Simulation summary

Within r2SCAN, from the optical spectrum, orthorhombic IrI2F2 (#65) is found to have a plasma energy of the free electrons of 3.17 eV.